{"formula": "a single Sn adatom on bare β-Mo2N(001)", "xc": "transition-state theory on r2SCAN+rVV10 with rev-vdW-DF2's prefactor", "remark": "this method missed its lab check on barriers; the slab's magnetism may be an artefact", "rate per path of hopping in the easiest direction (25 °C) [s⁻¹]": 6.7e-07, "rate per path of hopping in the easiest direction (100 °C) [s⁻¹]": 0.0038, "rate per path of hopping in the easiest direction (250 °C) [s⁻¹]": 72, "rate per path of hopping in the easiest direction (400 °C) [s⁻¹]": 17000}
{"formula": "clean Cu(110)", "case": "surface Cu atom (bonded to 7 Cu, and to Cl and Mo of the adsorbate; 0.1 Å above the adsorbate-free surface's top heavy atom; one of 4 alike) beside the adsorbed product of the step MoCl5 → MoCl4* + Cl*, at a coverage of 0.93/nm²", "xc": "RPBE ΔSCF on r2SCAN+rVV10 geometries", "remark": "its lab check passed, but had no case like this; the product may have lower forms", "core-level Cu 2p3/2 binding energy (from the Fermi level, calibrated to one measured line) [eV]": 932.56, "core-level Cu 2p3/2 binding-energy shift (relative to the substrate's own line) [eV]": -0.25}
{"formula": "SrF₂ (111)", "case": "reaction Sr* + 2 F* + 2 HNMe2(g) → Sr vacancy + Sr(NMe2)2(g) + 2 HF(g) at a top Sr atom (originally bonded to 7 F), 1.29 nm² supercell", "xc": "rev-vdW-DF2//r2SCAN+rVV10", "remark": "r2SCAN+rVV10 missed its lab check on which materials etch", "overall reaction energy per atom removed [eV]": 9.52}
{"formula": "SiO₂/Si₀.₅Ge₀.₅(001) system with the in-plane lattice parameter fixed to that of Si", "case": "O atom (bonded to 2 Si at 1.62 Å with an angle of 148°; 2.4 Å from the defect's centre; 5.5 Å into the amorphous SiO2 from the other interface) at an O vacancy (charge 0; 4.5 Å into the amorphous SiO2 from the interface) in a stack", "xc": "HSE06 ΔSCF", "remark": "atoms' shifts narrowly missed their lab check; one small model of the interface; the alloy is an ordered stand-in", "core-level O 1s binding-energy shift (relative to the mean line inside the amorphous SiO2 without the defect) [eV]": -0.20}
{"formula": "SiN:H (Si-rich, amorphous, H content 13 at.%, model Si₅₂N₅₆H₁₆)", "case": "one triplet O2 molecule, lowest-energy interstitial site of one cell, centre 2.46 Å from the nearest pristine host atom, shortest contact with the host O···H 2.47 Å, static configuration", "xc": "r2SCAN+rVV10", "remark": "the glass is a bond-switching model; the search can miss sites where the gas takes an electron or reacts", "harmonic wavenumber of the guest with the glass held still (highest mode) [cm-1]": 1580, "harmonic wavenumber of the guest with the glass held still (2nd highest mode) [cm-1]": 160, "harmonic wavenumber of the guest with the glass held still (3rd highest mode) [cm-1]": 140, "harmonic wavenumber of the guest with the glass held still (4th highest mode) [cm-1]": 110, "harmonic wavenumber of the guest with the glass held still (5th highest mode) [cm-1]": 90, "harmonic wavenumber of the guest with the glass held still (6th highest mode) [cm-1]": 60}
{"formula": "Ta₂N", "sg": "P3̄1m", "case": "one B atom captured by the Ta monovacancy, B with 5 Ta and 2 N neighbors, incl. vacancy formation, μ_B from α-rhombohedral B, μ_Ta from pure Ta", "xc": "r2SCAN+rVV10 on rescaled r2SCAN geometries", "remark": "not checked against measurements; a site further from the vacancy may bind it more", "solution energy (without zero-point energy) [eV]": 2.73}
{"formula": "HfSiO4", "sg": "I41/amd", "case": "Mn on Hf's site, charge 0, spin 3/2, about C2v symmetry, nucleus: O with 1 Si at 1.64 Å, 1 Mn at 1.91 Å and 1 Hf at 2.19 Å, 1.91 Å from the atom with the most spin, mean of 2 alike", "xc": "PBEsol on HSE06 geometries", "isotropic ¹⁷O hyperfine coupling a [MHz]": -0.02, "axial ¹⁷O hyperfine coupling b (A∥ = a + 2b) [MHz]": 3.17, "quadrupole coupling eQVzz/h of ¹⁷O [MHz]": 5.04, "net spin on the atom (in its Voronoi cell) [electrons]": -0.010}
{"formula": "reaction Ni(CH3CH(CH2)CH3)(tmeda)Cl* + H* → Ni(tmeda)Cl* + CH3CH(CH3)CH3* on Al-terminated NiAl(100)", "case": "tmeda: tetramethylethylenediamine", "xc": "RPBE//rev-vdW-DF2", "remark": "a lower path, on which other bonds change too, may exist; the barrier may be far too high, as the path may not begin at the reactant's lowest pose; only an estimate, as no saddle converged", "activation barrier from the separately adsorbed reactants [eV]": 1.59}
{"formula": "a-In–Ga–Zn–O with cation ratio In:Ga:Zn = 3:1:1", "case": "O atom (neighbours Zn at 1.97 Å (which has 4 O), In at 2.10 Å (5 O), In at 2.20 Å (6 O)), pristine structure from quench run 5, 1 eV line broadening, absolute energy scale set by the measured peak of ZnO", "xc": "r2SCAN with a full core hole", "remark": "not checked against measurements; a learned potential made the glass", "peak cross-section of the O K-edge absorption (1st of 2 peaks) [Mb]": 1.01, "peak cross-section of the O K-edge absorption (2nd of 2 peaks) [Mb]": 0.73}
{"formula": "NH₂/NH-terminated β-Si₃N₄(0001) (6.0 NH₂ nm⁻², 6.0 NH nm⁻²)", "case": "band of the N-H stretch of weakly hydrogen-bonded NH bonded to two Si (one mode per cell) at the reacting site after the step N-H* + Ru(EtCp)(dmpd) → N-Ru(EtCp)* + Hdmpd (dmpd = 2,4-dimethylpentadienyl), 1.5 nm² surface cell", "xc": "rev-vdW-DF2", "remark": "such values missed their lab check in r2SCAN+rVV10; the product may have lower forms", "harmonic wavenumber [cm-1]": 3269}
{"formula": "a-InGaO (In:Ga = 1:2)", "case": "O atom (bonded to 3 In and 1 Ga; 3.16 Å from the defect) at an O vacancy holding one H (charge +1; as H on metal; the missing O was bonded to 2 Ga; nearest metals Ga at 1.8 Å, Ga at 2.0 Å, Ga at 2.7 Å, In at 3.3 Å and In at 3.6 Å)", "xc": "r2SCAN", "remark": "not checked against measurements; a learned potential made the glass; without the cell's charged background, about 0.2 eV higher per unit of positive charge; with the core hole its sign may differ", "initial-state O 1s binding-energy shift (relative to its element's mean in the defect-free film) [eV]": -0.13, "initial-state O 1s binding-energy shift (relative to the same atom without the defect) [eV]": 0.01}
{"formula": "layered hexagonal (held flat) AlN with Mg on 16.7% of the cation sites and Hf on 16.7% of the cation sites", "case": "clamped to the wurtzite phase's (0001) plane at 0% biaxial strain, one quasi-random Al32Mg8Hf8N48 cell", "xc": "r2SCAN+rVV10", "mean Bader charge of Al [e]": 2.52, "mean Bader charge of Mg [e]": 1.70, "mean Bader charge of Hf [e]": 2.31, "mean Bader charge of N [e]": -2.35}